First-principles data

orthorhombic CaLaCuTe3 (Cmcm, No. 63) was studied in r²SCAN+rVV10, where its E(VB) − E(VB−1) equals 0.00 eV.
Rb2ZrI4Br2 (I4/mmm) was studied in r²SCAN+rVV10, where its E(VB) − E(VB−1) equals 0.15 eV.
Within DFT (r2SCAN), orthorhombic Li2VO2(PO4) (Pna2_1, No. 33) is found to have an E(VB) − E(VB−1) of 0.00 eV.
C20H30Li2N2O12 (P-1) was studied in r²SCAN+rVV10, where its E(VB) − E(VB−1) equals 0.99 eV.
orthorhombic Ag5BiSe4 (Immm, No. 71) was studied in DFT (r2SCAN), where its E(VB) − E(VB−1) equals 0.40 eV.
cubic elpasolite Cs2KInCl6 was studied in r²SCAN+rVV10, where its E(VB) − E(VB−1) equals 0.00 eV.
Within r²SCAN+rVV10, monoclinic C8H16Cl2S2Se (C2/c, No. 15) is found to have an E(VB) − E(VB−1) of 0.08 eV.
RaLaCuS3 (Cmcm) was studied in r²SCAN+rVV10, where its E(VB) − E(VB−1) equals 0.00 eV.
monoclinic CaGaTaO5 (C2/c, No. 15) was studied in DFT (r2SCAN), where its E(VB) − E(VB−1) equals 0.10 eV.
rhombohedral sodium cyanate (NaOCN) (R3m, No. 160) was studied in DFT (r2SCAN), where its E(VB) − E(VB−1) equals 0.00 eV.
Cs3Sr2PaSe6 (C2/m) was studied in r²SCAN+rVV10, where its E(VB) − E(VB−1) equals 0.05 eV.
Within DFT (r2SCAN), orthorhombic Be4H7F (Pmn2_1, No. 31) is found to have an E(VB) − E(VB−1) of 0.00 eV.
Within DFT (r2SCAN), monoclinic Cu2HgSiSe3S (Cm, No. 8) is found to have an E(VB) − E(VB−1) of 0.01 eV.
Within r²SCAN+rVV10, monoclinic Sr6AsN2Cl3 (C2/m, No. 12) is found to have an E(VB) − E(VB−1) of 0.00 eV.
rhombohedral Tl2CdSnCl6 (R-3, No. 148) was studied in r²SCAN+rVV10, where its E(VB) − E(VB−1) equals 1.22 eV.
Ca2CeHfP4 (P2/m) was studied in DFT (r2SCAN), where its E(VB) − E(VB−1) equals 0.00 eV.
trigonal CaMgSnF6 (P312, No. 149) was studied in DFT (r2SCAN), where its E(VB) − E(VB−1) equals 2.58 eV.
triclinic C10H20N4O3 (P-1, No. 2) was studied in r²SCAN+rVV10, where its E(VB) − E(VB−1) equals 0.09 eV.
Within DFT (r2SCAN), TiCoBi (F-43m) is found to have an E(VB) − E(VB−1) of 0.00 eV.
monoclinic CsLiTlBr3 (P2_1/m, No. 11) was studied in r²SCAN+rVV10, where its E(VB) − E(VB−1) equals 0.08 eV.
rhombohedral Rb2Zn3PdF12 (R-3m, No. 166) was studied in DFT (r2SCAN), where its E(VB) − E(VB−1) equals 1.05 eV.
Pb5Te4Se (I4/mmm) was studied in r²SCAN+rVV10, where its E(VB) − E(VB−1) equals 0.05 eV.
Within r²SCAN+rVV10, cotunnite-type lead bromide is found to have an E(VB) − E(VB−1) of 0.00 eV.
Within r²SCAN+rVV10, triclinic C12H8F3N3O (P-1, No. 2) is found to have an E(VB) − E(VB−1) of 0.00 eV.
Within DFT (r2SCAN), monoclinic NaSb2F7·H2O (P2_1/c, No. 14) is found to have an E(VB) − E(VB−1) of 0.00 eV.
Na6GaAs3 (P-1) was studied in DFT (r2SCAN), where its E(VB) − E(VB−1) equals 0.00 eV.
Within DFT (r2SCAN), monoclinic Pb13O10Br6 (C2/c, No. 15) is found to have an E(VB) − E(VB−1) of 0.00 eV.
Within r²SCAN+rVV10, tetragonal Rb2SeBr4 (I4/mmm, No. 139) is found to have an E(VB) − E(VB−1) of 0.80 eV.
tetragonal Na4SeO5 (I4, No. 79) was studied in DFT (r2SCAN), where its E(VB) − E(VB−1) equals 0.79 eV.
rhombohedral Cs3In2Cl9 (R-3c, No. 167) was studied in r²SCAN+rVV10, where its E(VB) − E(VB−1) equals 0.00 eV.
Within r²SCAN+rVV10, orthorhombic RbCd2Cl5 (Cmcm, No. 63) is found to have an E(VB) − E(VB−1) of 0.24 eV.
rhombohedral CaSnN2 (R-3m, No. 166) was studied in DFT (r2SCAN), where its E(VB) − E(VB−1) equals 0.00 eV.